tetragonal GeLaNPd in P4/nmm by PET-OMat-S (machine-learned potential) → bulk modulus B_0 117 GPa
triclinic AsCaP2 in P-1 by PET-OMAD-S (machine-learned potential) → bulk modulus B_0 51 GPa
Ba2Bi2Se7 in Imma by MACE-MPA-0 (machine-learned potential) → bulk modulus B_0 40 GPa
tetragonal Co4Ge6Ta in I-42m by PET-OMat-S (machine-learned potential) → bulk modulus B_0 141 GPa
orthorhombic Al2Ru in Cmcm by DFT-PBEsol → bulk modulus B_0 175 GPa
Rb2CaF2I2 in I4/mmm by DFT (r2SCAN) → bulk modulus B_0 21 GPa
LaGaWO6 in P312 by PET-OMat-S (machine-learned potential) → bulk modulus B_0 133 GPa
CoNiAl in P3m1 by PET-OMat-S (machine-learned potential) → bulk modulus B_0 147 GPa
TiAgSi2 in P4/nmm by PET-OMat-S (machine-learned potential) → bulk modulus B_0 118 GPa
orthorhombic AlMnPt2 in Cmmm by DFT (r2SCAN) (remark: not the ground state) → bulk modulus B_0 193 GPa
hexagonal MgO6Sc2Sn in P-6m2 by SevenNet-0 (machine-learned potential) → bulk modulus B_0 150 GPa
cubic AlFeRuZr in F-43m by MACE-MPA-0 (machine-learned potential) → bulk modulus B_0 162 GPa
rhombohedral C4NNb5 in R-3m by DFT-PBEsol → bulk modulus B_0 320 GPa
tetragonal Nb7Ru in I4/mmm by DFT-PBEsol → bulk modulus B_0 203 GPa
orthorhombic Al3HfNiPt2Zr2 in Imm2 by SevenNet-l3i5 (machine-learned potential) → bulk modulus B_0 145 GPa
MgPb3Sn2S6 in P3m1 by DFT (r2SCAN) → bulk modulus B_0 61 GPa